First-principles data

Q: What does HSE06+D3(BJ) give for rhombohedral zirconium(IV) sulfide (No. 166) (biaxial ε_∥ = -3%, (0001) plane)?
A: The calculated E_g (direct) is 2.493 eV.

Q: What does r2SCAN+D3(BJ) give for tetragonal Li2InGaSe4 (No. 82)?
A: The formation energy from the elements is -1.05 eV per atom.

Q: What does DFT-PBEsol give for rhombohedral CsC2N2Br (No. 166)?
A: The electron effective mass m* is 0.92 m_0.

Task: estimate the M06-SX result for SrY2Al9 (R-3m) (on the lattice of LaY2Al9).
Answer: DOS within ~0.4 eV of E_F 0.328 states/eV per atom

Task: estimate the DFT-PBEsol result for Zr2GaC (P63/mmc).
Answer: bulk modulus B_0 137 GPa

Q: What does LAK give for orthorhombic barium metaantimonate (No. 55)?
A: The m_h* (harmonic average over directions) is 1.504 m_0.

Q: What does DD-RSH-CAM give for Cd2HgZnSe4 (P3m1)?
A: The calculated band gap E_g is 1.35 eV.

Q: What does PET-OMat-S+D3(BJ) (machine-learned potential) give for trigonal oxygen (No. 154) (remark: without LO-TO splitting)?
A: The maximum zone-center phonon frequency (no LO-TO splitting) is 934 cm-1.